Simulation summary

1. monoclinic ZrO2 (space group P21/c), Ir on Zr's site, net spin 4 μB at charge +3 and 3 μB at charge +2: HISS + one-dimensional multiphonon theory with HSE06 coupling (remark: the spin is unsure; the host also self-traps holes; the repulsion is overstated; such values missed their lab check badly, and real capture can be far faster) direct multiphonon hole capture cross-section at 300 K, charge state +2 2.6e-21 cm²
2. aluminum nitride, aluminum-site phosphorus ($\mathrm{P_{Al}}$), net magnetization 0 μB (q = 0), 1 μB (q = -1): HSE06 + one-dimensional multiphonon theory (remark: one charge is never the lowest (negative U); such values missed their lab check badly, and real capture can be far faster) electron capture cross section by direct multiphonon emission at 300 K for the defect in charge state 0 1.1e-17 cm², electron capture cross section by direct multiphonon emission at 150 K for the defect in charge state 0 5.1e-19 cm², electron capture cross section by direct multiphonon emission at 450 K for the defect in charge state 0 6.2e-17 cm², C$_{n}$ (300 K, direct multiphonon capture, defect charge q = 0 before capture) 2.3e-10 cm³/s, activation energy of the electron capture cross-section near 300 K, charge state 0 0.12 eV
3. HfO2 (space group Pca21), Sc on Hf's site, net spin 2 μB at charge +1 and 1 μB at charge 0: DD-r²SCAN + one-dimensional multiphonon theory with HSE06 coupling (remark: the same atoms are lower as another defect; from an extrapolated curve; near or past the s-wave limit, so it only shows fast capture; such values missed their lab check badly, and real capture can be far faster) direct multiphonon hole capture cross-section at 300 K, charge state 0 2.9e-14 cm²
4. gallium nitride, calcium–vacancy defect pair ($\mathrm{Ca_{Ga}}$–$\mathrm{V_{Ga}}$), net magnetization 2 μB (q = -2), 1 μB (q = -3): HISS + one-dimensional multiphonon theory with HSE06 coupling (remark: one charge is never the lowest (negative U); the pair isn't bound at some charges; from an extrapolated curve; depends on where the coupling is taken; such values missed their lab check badly, and real capture can be far faster) electron capture cross section by direct multiphonon emission at 300 K for the defect in charge state -2 3e-24 cm²
5. cubic scandium oxide, interstitial hydrogen ($\mathrm{H_{i}}$), net magnetization 1 μB (q = 0), 0 μB (q = -1): DD-r²SCAN + one-dimensional multiphonon theory with HSE06 coupling (remark: one charge is never the lowest (negative U); from an extrapolated curve; other routes probably dominate; depends on where the coupling is taken; such values missed their lab check badly, and real capture can be far faster) direct multiphonon hole capture cross-section at 300 K, charge state -1 2.6e-17 cm²
6. β-gallium oxide (space group C2/m), vacancy–hydrogen defect pair ($\mathrm{V_{Ga}}$–$\mathrm{H_{i}}$), gallium site having 4 oxygen neighbours, mean distance 1.84 Å, excess of spin-up over spin-down worth 1 μB at charge -1 and 0 μB at charge -2, charge -1 relaxed to a metastable form: HSE06 + one-dimensional multiphonon theory (remark: the carrier changes its orbital on the way; such values missed their lab check badly, and real capture can be far faster) electron capture cross section by direct multiphonon emission at 300 K for the defect in charge state -1 1.6e-20 cm², electron capture cross section by direct multiphonon emission at 150 K for the defect in charge state -1 7.5e-22 cm², electron capture cross section by direct multiphonon emission at 450 K for the defect in charge state -1 1.3e-19 cm², C$_{n}$ (300 K, direct multiphonon capture, defect charge q = -1 before capture) 3.5e-13 cm³/s, activation energy of the electron capture cross-section near 300 K, charge state -1 0.13 eV
7. diamond cubic Si (space group Fd-3m), Sb on Si's site next to Te on Si's site, net spin 0 μB at charge +3 and 1 μB at charge +2: DD-r²SCAN + one-dimensional multiphonon theory with HSE06 coupling (remark: the pair isn't bound at some charges; depends on where the coupling is taken; such values missed their lab check badly, and real capture can be far faster) direct multiphonon hole capture cross-section at 300 K, charge state +2 3.9e-21 cm²
8. rutile TiO2 (space group P42/mnm), Au on Ti's site, net spin 1 μB at charge 0 and 0 μB at charge -1, in a metastable form at charge 0 and -1: HISS + one-dimensional multiphonon theory with HSE06 coupling (remark: one charge is never the lowest (negative U); depends on the cell's size; the host also self-traps holes; a lower state was found; other routes probably dominate; depends on where the coupling is taken; such values missed their lab check badly, and real capture can be far faster) direct multiphonon hole capture cross-section at 300 K, charge state -1 1.5e-22 cm²
9. rutile germanium dioxide, germanium-site yttrium ($\mathrm{Y_{Ge}}$), net magnetization 1 μB (q = 0), 0 μB (q = -1): DD-r²SCAN + one-dimensional multiphonon theory with HSE06 coupling (remark: the carrier changes its orbital on the way; from an extrapolated curve; near or past the s-wave limit, so it only shows fast capture; such values missed their lab check badly, and real capture can be far faster) direct multiphonon hole capture cross-section at 300 K, charge state -1 1.2e-12 cm²
10. indium phosphide, phosphorus-site germanium ($\mathrm{Ge_{P}}$), net magnetization 1 μB (q = 0), 0 μB (q = -1): r²SCAN + one-dimensional multiphonon theory with HSE06 coupling (remark: from an extrapolated curve; near or past the s-wave limit, so it only shows fast capture; such values missed their lab check badly, and real capture can be far faster) direct multiphonon hole capture cross-section at 300 K, charge state -1 3e-13 cm²
11. beta-silicon nitride, carbon–hafnium defect pair ($\mathrm{C_{Si}}$–$\mathrm{Hf_{Si}}$), net magnetization 1 μB (q = -1), 0 μB (q = -2): DD-r²SCAN + one-dimensional multiphonon theory with HSE06 coupling (remark: it has rearranged away from the named sites; the carrier changes its orbital on the way; one vibration describes it poorly; such values missed their lab check badly, and real capture can be far faster) electron capture cross section by direct multiphonon emission at 300 K for the defect in charge state -1 8.3e-18 cm²
12. zinc-blende ZnSe (space group F-43m), interstitial H, net spin 1 μB at charge 0 and 0 μB at charge -1: HISS + one-dimensional multiphonon theory with HSE06 coupling (remark: one charge is never the lowest (negative U); one vibration describes it poorly; such values missed their lab check badly, and real capture can be far faster) electron capture cross section by direct multiphonon emission at 300 K for the defect in charge state 0 1.8e-14 cm²